{"formula": "wurtzite ZnO", "sg": "P63mc", "case": "N on O's site, charge +1, 2 unpaired electrons, no free-carrier scattering, 1e20 defects/cm³, averaged over directions", "xc": "PBEsol (partly with r²SCAN force constants) + T-matrix and Boltzmann transport", "remark": "the same calculation in r2SCAN missed its lab check on dopants that give free carriers; leaves out scattering by the defect's spin or reorientation; from a small supercell, whose images affect the defect strongly; sensitive to a small gap between the defect's levels", "κL (300 K, defect mass perturbation only) [W/m·K]": 46.4}
{"formula": "beta-silicon nitride", "case": "carbon substitutional on nitrogen (CN), 2c (on the threefold axis) N site, charge +1, C relaxed off the site, no free-carrier scattering, 1e20 defects/cm³", "xc": "r²SCAN + T-matrix and Boltzmann transport", "remark": "this method missed its lab check on dopants that give free carriers; the defect's scattering is probably a little low; this method makes the pure crystal's conductivity far too high", "300 K lattice thermal conductivity k⊥c [W/m·K]": 106, "lattice thermal conductivity along the c axis at room temperature [W/m·K]": 214}
{"formula": "2H-aluminum nitride", "case": "titanium in an interstitial position (Ti_i), charge +2, 2 unpaired electrons, no free-carrier scattering, 1e20 defects/cm³", "xc": "r²SCAN + T-matrix and Boltzmann transport", "remark": "this method missed its lab check on dopants that give free carriers; the defect's scattering is probably a little low; leaves out scattering by the defect's spin or reorientation", "300 K lattice thermal conductivity k⊥c [W/m·K]": 160, "lattice thermal conductivity along the c axis at room temperature [W/m·K]": 133}
{"formula": "bixbyite indium oxide", "sg": "Ia-3", "case": "cadmium substitutional on indium (CdIn), C2-symmetric In site, charge -1, no free-carrier scattering, 1e20 defects/cm³", "xc": "r²SCAN + T-matrix and Boltzmann transport", "remark": "this method missed its lab check on dopants that give free carriers; the defect's scattering is probably a little low", "κL (300 K, boundary MFP 20 nm) [W/m·K]": 3.68, "κL (300 K, boundary MFP 100 nm) [W/m·K]": 6.15, "κL (300 K, boundary MFP 1000 nm) [W/m·K]": 10.4}
{"formula": "ZnInGaO4", "sg": "R3m", "case": "Mn on In's site, ordered model, charge +1, 3 unpaired electrons, no free-carrier scattering, 1e20 defects/cm³, averaged over directions", "xc": "HSE06 (partly with r²SCAN force constants) + T-matrix and Boltzmann transport", "remark": "the same calculation in r2SCAN missed its lab check on dopants that give free carriers; leaves out scattering by the defect's spin or reorientation; the change in the bonds probably reaches beyond the atoms calculated; the real, disordered material conducts heat much less well", "κL (300 K, defect mass perturbation only) [W/m·K]": 23.6}
{"formula": "rutile SnO2", "sg": "P42/mnm", "case": "Al on Sn's site, neutral, 1 unpaired electron, 1e20 defects/cm³, averaged over directions", "xc": "r²SCAN + T-matrix and Boltzmann transport", "remark": "this method missed its lab check; leaves out scattering by the defect's spin or reorientation; sensitive to a small gap between the defect's levels", "κL (300 K, boundary MFP 20 nm) [W/m·K]": 9.56, "κL (300 K, boundary MFP 100 nm) [W/m·K]": 16.4, "κL (300 K, boundary MFP 1000 nm) [W/m·K]": 24.8}
{"formula": "monoclinic gallium oxide", "case": "carbon in an interstitial position (C_i), charge +4, no free-carrier scattering, 1e20 defects/cm³, axes b < c < a", "xc": "PBEsol (partly with r²SCAN force constants) + T-matrix and Boltzmann transport", "remark": "the same calculation in r2SCAN missed its lab check on dopants that give free carriers; the defect's scattering is probably a little low; rough, as a distortion around the defect is nearly unstable", "κph (∥ a, 300 K) [W/m·K]": 7.02, "lattice thermal conductivity along the b axis at room temperature [W/m·K]": 10.2, "lattice thermal conductivity perpendicular to the ab plane at room temperature [W/m·K]": 9.04}
{"formula": "cubic boron arsenide", "sg": "F-43m", "case": "iron in an interstitial position (Fe_i), charge +1, 3 unpaired electrons, no free-carrier scattering, 1e20 defects/cm³", "xc": "r²SCAN + T-matrix and Boltzmann transport", "remark": "this method missed its lab check on dopants that give free carriers; leaves out scattering by the defect's spin or reorientation; rough, as its electronic state depends on the k-points", "κL (300 K, massless defect, IFC perturbation only) [W/m·K]": 164}
{"formula": "diamond cubic Si", "sg": "Fd-3m", "case": "interstitial Ta, charge +2, 3 unpaired electrons, no free-carrier scattering", "xc": "PBEsol (partly with r²SCAN force constants) + T-matrix and Boltzmann transport", "remark": "the same calculation in r2SCAN missed its lab check on dopants that give free carriers; leaves out scattering by the defect's spin or reorientation; rough, as it's largely extrapolated to long waves", "phonon heat conductivity for 1 × 10²¹ defects per cubic centimeter at room temperature [W/m·K]": 12.5}
{"formula": "diamond-cubic germanium", "case": "cobalt substitutional (CoGe), neutral, 1 unpaired electron, 1e20 defects/cm³", "xc": "r²SCAN + T-matrix and Boltzmann transport", "remark": "this method missed its lab check; leaves out scattering by the defect's spin or reorientation", "κL (300 K, boundary MFP 20 nm) [W/m·K]": 6.59, "κL (300 K, boundary MFP 100 nm) [W/m·K]": 12.4, "κL (300 K, boundary MFP 1000 nm) [W/m·K]": 20.1}
{"formula": "zincblende gallium arsenide", "case": "nickel substitutional on gallium (NiGa), neutral, 3 unpaired electrons", "xc": "r²SCAN + T-matrix and Boltzmann transport", "remark": "this method missed its lab check; leaves out scattering by the defect's spin or reorientation", "κ_lat(300 K) at a defect concentration of 1×10¹⁷ cm⁻³ [W/m·K]": 42.6, "lattice thermal conductivity (LTC) with 1 × 10^18 defects/cm^3 at room temperature [W/m·K]": 42.5, "lattice thermal conductivity (LTC) with 1 × 10^19 defects/cm^3 at room temperature [W/m·K]": 41.7, "kph (300 K, defect conc. 1e20 cm⁻³) [W/m·K]": 36.1, "phonon heat conductivity for 1 × 10²¹ defects per cubic centimeter at room temperature [W/m·K]": 19.9}
{"formula": "3C-SiC", "sg": "F-43m", "case": "Re on C's site, charge +1, 2 unpaired electrons, Re relaxed off the site, no free-carrier scattering", "xc": "PBEsol (partly with r²SCAN force constants) + T-matrix and Boltzmann transport", "remark": "the same calculation in r2SCAN missed its lab check on dopants that give free carriers; the defect's scattering is probably a little low; leaves out scattering by the defect's spin or reorientation; rough, as it's largely extrapolated to long waves; from a small supercell, whose images affect the defect strongly", "phonon heat conductivity for 1 × 10²¹ defects per cubic centimeter at room temperature [W/m·K]": 33.4}
{"formula": "zinc telluride (ZnTe)", "sg": "F-43m", "case": "fluorine substitutional on tellurium (FTe), charge +1, F relaxed off the site, no free-carrier scattering, 1e20 defects/cm³", "xc": "r²SCAN + T-matrix and Boltzmann transport", "remark": "this method missed its lab check on dopants that give free carriers", "κL (300 K, defect mass perturbation only) [W/m·K]": 14.9}
{"formula": "zincblende indium arsenide", "case": "nickel substitutional on indium (NiIn), neutral, 3 unpaired electrons", "xc": "PBEsol (partly with r²SCAN force constants) + T-matrix and Boltzmann transport", "remark": "the same calculation in r2SCAN missed its lab check; leaves out scattering by the defect's spin or reorientation; the change in the bonds probably reaches beyond the atoms calculated; from a small supercell, whose images affect the defect strongly; the host's gap nearly or wholly closes in this functional; sensitive to a small gap between the defect's levels", "κ_lat(300 K) at a defect concentration of 1×10¹⁷ cm⁻³ [W/m·K]": 20.8, "lattice thermal conductivity (LTC) with 1 × 10^18 defects/cm^3 at room temperature [W/m·K]": 20.6, "lattice thermal conductivity (LTC) with 1 × 10^19 defects/cm^3 at room temperature [W/m·K]": 19.4, "kph (300 K, defect conc. 1e20 cm⁻³) [W/m·K]": 13.7, "phonon heat conductivity for 1 × 10²¹ defects per cubic centimeter at room temperature [W/m·K]": 6.27}
{"formula": "B1 magnesium oxide", "case": "zinc in an interstitial position (Zn_i), neutral, 1e20 defects/cm³", "xc": "PBEsol (partly with r²SCAN force constants) + T-matrix and Boltzmann transport", "remark": "the same calculation in r2SCAN missed its lab check", "κL (300 K, boundary MFP 20 nm) [W/m·K]": 13.3, "κL (300 K, boundary MFP 100 nm) [W/m·K]": 18.5, "κL (300 K, boundary MFP 1000 nm) [W/m·K]": 23.4}
{"formula": "zincblende aluminum phosphide", "case": "fluorine in an interstitial position (F_i), charge -1, no free-carrier scattering, 1e20 defects/cm³", "xc": "r²SCAN + T-matrix and Boltzmann transport", "remark": "this method missed its lab check on dopants that give free carriers; the defect's scattering is probably a little low; rough, as an atom is too loosely held to be harmonic", "κL (300 K, boundary MFP 20 nm) [W/m·K]": 10.5, "κL (300 K, boundary MFP 100 nm) [W/m·K]": 20.2, "κL (300 K, boundary MFP 1000 nm) [W/m·K]": 31.8}
{"formula": "zincblende indium phosphide", "sg": "F-43m", "case": "nickel substitutional on indium (NiIn), charge -1, 2 unpaired electrons, no free-carrier scattering", "xc": "PBEsol (partly with r²SCAN force constants) + T-matrix and Boltzmann transport", "remark": "the same calculation in r2SCAN missed its lab check on dopants that give free carriers; the defect's scattering is probably a little low; leaves out scattering by the defect's spin or reorientation; from a small supercell, whose images affect the defect strongly; sensitive to a small gap between the defect's levels", "κ_lat(300 K) at a defect concentration of 1×10¹⁷ cm⁻³ [W/m·K]": 50.6, "lattice thermal conductivity (LTC) with 1 × 10^18 defects/cm^3 at room temperature [W/m·K]": 46.8, "lattice thermal conductivity (LTC) with 1 × 10^19 defects/cm^3 at room temperature [W/m·K]": 31.2, "kph (300 K, defect conc. 1e20 cm⁻³) [W/m·K]": 12.5}
{"formula": "cubic aluminum arsenide", "case": "chromium substitutional on aluminum (CrAl), charge -1, 4 unpaired electrons, no free-carrier scattering, 1e20 defects/cm³", "xc": "r²SCAN + T-matrix and Boltzmann transport", "remark": "this method missed its lab check on dopants that give free carriers; the defect's scattering is probably a little low; leaves out scattering by the defect's spin or reorientation", "κL (300 K, boundary MFP 20 nm) [W/m·K]": 6.31, "κL (300 K, boundary MFP 100 nm) [W/m·K]": 11.5, "κL (300 K, boundary MFP 1000 nm) [W/m·K]": 16.3}
{"formula": "zincblende boron phosphide", "case": "hydrogen substitutional on phosphorus (HP), charge +2, H relaxed off the site, no free-carrier scattering, 1e20 defects/cm³", "xc": "r²SCAN + T-matrix and Boltzmann transport", "remark": "this method missed its lab check on dopants that give free carriers", "κL (300 K, defect mass perturbation only) [W/m·K]": 328, "κL (300 K, defect IFC perturbation only) [W/m·K]": 120}
{"formula": "monoclinic hafnium oxide", "sg": "P21/c", "case": "selenium substitutional on oxygen (SeO), threefold O site, neutral, Se relaxed off the site, 1e20 defects/cm³, averaged over directions", "xc": "r²SCAN + T-matrix and Boltzmann transport", "remark": "this method missed its lab check; the host's anharmonic force constants fit less well than usual", "κL (300 K, boundary MFP 20 nm) [W/m·K]": 4.53, "κL (300 K, boundary MFP 100 nm) [W/m·K]": 6.68, "κL (300 K, boundary MFP 1000 nm) [W/m·K]": 9.18}
{"formula": "argutite (germanium dioxide)", "case": "hydrogen in an interstitial position (H_i), charge +1, no free-carrier scattering, 1e20 defects/cm³", "xc": "PBEsol (partly with r²SCAN force constants) + T-matrix and Boltzmann transport", "remark": "the same calculation in r2SCAN missed its lab check on dopants that give free carriers; the defect's scattering is probably a little low", "300 K lattice thermal conductivity k⊥c [W/m·K]": 34.1, "lattice thermal conductivity along the c axis at room temperature [W/m·K]": 55.3}
{"formula": "zincblende boron nitride", "case": "Cu on the B site, net charge: -1, unpaired electrons: 1, free-carrier scattering omitted", "xc": "HSE06 (partly with r²SCAN force constants) + T-matrix and Boltzmann transport", "remark": "the same calculation in r2SCAN missed its lab check on dopants that give free carriers; the defect's scattering is probably a little low; leaves out scattering by the defect's spin or reorientation; rough, as its electronic state depends on the k-points; the force constants are rough", "κ_lat(300 K) at a defect concentration of 1×10¹⁷ cm⁻³ [W/m·K]": 898, "lattice thermal conductivity (LTC) with 1 × 10^18 defects/cm^3 at room temperature [W/m·K]": 848, "lattice thermal conductivity (LTC) with 1 × 10^19 defects/cm^3 at room temperature [W/m·K]": 624, "kph (300 K, defect conc. 1e20 cm⁻³) [W/m·K]": 265}
{"formula": "aluminum antimonide (AlSb)", "sg": "F-43m", "case": "manganese substitutional on aluminum (MnAl), charge -1, 5 unpaired electrons, no free-carrier scattering, 1e20 defects/cm³", "xc": "PBEsol (partly with r²SCAN force constants) + T-matrix and Boltzmann transport", "remark": "the same calculation in r2SCAN missed its lab check on dopants that give free carriers; the defect's scattering is probably a little low; leaves out scattering by the defect's spin or reorientation", "κL (300 K, boundary MFP 20 nm) [W/m·K]": 3.86, "κL (300 K, boundary MFP 100 nm) [W/m·K]": 7.79, "κL (300 K, boundary MFP 1000 nm) [W/m·K]": 14.8}
{"formula": "hexagonal gallium nitride", "case": "copper substitutional on gallium (CuGa), neutral, 2 unpaired electrons, averaged over directions", "xc": "PBEsol (partly with r²SCAN force constants) + T-matrix and Boltzmann transport", "remark": "the same calculation in r2SCAN missed its lab check; leaves out scattering by the defect's spin or reorientation; rough, as it's largely extrapolated to long waves; rough, as its electronic state depends on the k-points; sensitive to a small gap between the defect's levels", "phonon heat conductivity for 1 × 10²¹ defects per cubic centimeter at room temperature [W/m·K]": 18.7}
{"formula": "alpha-alumina", "sg": "R-3c", "case": "carbon substitutional on oxygen (CO), neutral, 2 unpaired electrons, 1e20 defects/cm³, averaged over directions", "xc": "PBEsol (partly with r²SCAN force constants) + T-matrix and Boltzmann transport", "remark": "the same calculation in r2SCAN missed its lab check; leaves out scattering by the defect's spin or reorientation", "κL (300 K, defect mass perturbation only) [W/m·K]": 36.3, "κL (300 K, defect IFC perturbation only) [W/m·K]": 33.9}